Within r2SCAN+SOC, tetragonal ZrNbP (space group I4/mmm) is found to have a heat of formation of -1.13 eV/atom.
Within RPA@r2SCAN, rhombohedral Zr2N (space group R-3m) (remark: doubtful: it includes the strain energy of another functional's geometry) is found to have a heat of formation of -1.24 eV/atom.
tetragonal ordered InAs0.25Sb0.75 (space group I-42m) was studied in CAM-B3LYP+SOC, where its calculated band gap equals 2.00 eV.
Within DFT-LDA, trigonal BaMg2SbBi (space group P3m1) is found to have a heat of formation of -0.74 eV/atom.
orthorhombic TiNbFe (space group Imma) was studied in HSE06 hybrid DFT, where its calculated band gap equals 0.00 eV.
cubic MnIrCoGe (space group F-43m) (pressure: 9 GPa) was studied in PBEsol+SOC, where its calculated band gap equals 0.00 eV.
Hf2NbN3 (space group Immm) was studied in HSE06 hybrid DFT, where its electronic density of states near the Fermi level (within about 0.2 eV) equals 0.248 states/eV per atom.
cubic AuAl (space group P2_13) (lattice parameters set to PdAl values) was studied in OFR2, where its electronic density of states near the Fermi level (within about 0.2 eV) equals 0.184 states/eV per atom.
monoclinic SbSeCl (space group C2/m) ((100) biaxial strain, ε = +3%) was studied in rVV10 (remark: without LO-TO splitting), where its highest Γ-point phonon frequency equals 206 cm^-1.
Within r2SCAN meta-GGA, orthorhombic MnRh (space group Pmma) (remark: not the ground state; doubtful) is found to have a calculated band gap of 0.00 eV.
Ba2Cu2STeSe (space group Cm) was studied in HSE06 hybrid DFT, where its calculated minimum direct band gap equals 1.883 eV.
monoclinic ZrSiP2 (space group Pm) was studied in BEEF-vdW, where its atomic volume equals 17.0 Å³/atom.
rhombohedral Ga5Al2P3Sb4 (space group R3m) (pressure: 6 GPa) was studied in r2SCAN meta-GGA (remark: without LO-TO splitting), where its highest Γ-point phonon frequency equals 476 cm^-1.
Within DFT (PBEsol), tetragonal ZrRh2Au (space group P4/mmm) is found to have a min. optical phonon freq. at Γ (imag. as negative) of 127.3 cm^-1.
Within DFT (PBEsol), monoclinic ordered CdS0.8Se0.2 (space group Cm) (+3% [010] uniaxial strain) (remark: without LO-TO splitting) is found to have a highest Γ-point phonon frequency of 289 cm^-1.
Within RPA@r2SCAN, trigonal TePI (space group P3m1) is found to have a heat of formation of 0.02 eV/atom.
cubic Pd2AgZn (space group Fm-3m) (pressure: 16 GPa) was studied in BEEF-vdW, where its electronic density of states near the Fermi level (within about 0.2 eV) equals 0.182 states/eV per atom and its average vF equals 9.679 10⁵ m/s.
Within DFT (PBEsol), cubic SrInF6 (space group Fm-3m) is found to have a bulk elastic modulus of 41 GPa.
Within r2SCAN+rVV10, trigonal GaAl3N3Bi (space group P3m1) (remark: without LO-TO splitting) is found to have a highest Γ-point phonon frequency of 774 cm^-1.
PdTe2Se3 (space group Pm) was studied in SCAN, where its calculated band gap equals 0.00 eV.
Within optB86b-vdW+U, CdZn4S4Se (space group Imm2) (on the lattice of MgZn4S4Se) is found to have a calculated minimum direct band gap of 1.782 eV.
Within PET-OMat-S (machine-learned potential), tetragonal Y3MoRu4 (space group P4/mmm) is found to have an elastic constant C44 of 38.38 GPa, a Poisson's ratio (Voigt–Reuss–Hill average) of 0.333, a longitudinal sound speed in the polycrystalline material of 4.747 km/s, a vt (polycrystal) of 2.377 km/s and a Debye temperature (elastic) of 300.4 K.
Within HSE06 hybrid DFT, tetragonal Li2AgZn (space group P4/mmm) (pressure: 6 GPa) is found to have an atomic volume of 13.8 Å³/atom.
Within HSE06 hybrid DFT, orthorhombic GaAlIn2NAs3 (space group Pmm2) is found to have a min. optical phonon freq. at Γ (imag. as negative) of -42.48 cm^-1.
InGa2P3 (space group Pmm2) was studied in r2SCAN meta-GGA, where its calculated density equals 4.370 g/cm^3, its mean nearest-neighbour (NN) spacing equals 2.395 Å, its unit cell dimension a equals 3.953 Å, its lattice parameter b equals 11.89 Å, its c equals 5.613 Å and its mean P-site bond distance (CN = 4) equals 2.428 Å.
hexagonal LaPdSi (space group P-6m2) (+2.4% [1-100] uniaxial strain) was studied in r2SCAN-L, where its atomic volume equals 22.6 Å³/atom.
Ti2Se3Te (space group P-6m2) was studied in rVV10, where its bulk elastic modulus equals 38 GPa.
tetragonal Cs2SrMnI2Br4 (space group I4/mmm) was studied in HSE06 hybrid DFT, where its atomic volume equals 40.1 Å³/atom.
Within DFT (PBEsol), monoclinic Tl2PdHgF6 (space group C2/m) (remark: doubtful: two programs disagree under PBEsol) is found to have a calculated minimum direct band gap of 1.435 eV.
Within HSE06 hybrid DFT, orthorhombic FeAu5 (space group Cmmm) is found to have a calculated band gap of 0.00 eV.
tetragonal RbCsMgBrCl3 (space group I4mm) (+3% equibiaxial strain in (001), other strain components zero) was studied in PET-OMAD-S (machine-learned potential), where its min. optical phonon freq. at Γ (imag. as negative) equals 43.21 cm^-1.
Within PET-OMat-S (machine-learned potential), triclinic MgCdSn2P2As2 (space group P1) is found to have an atomic volume of 27.4 Å³/atom.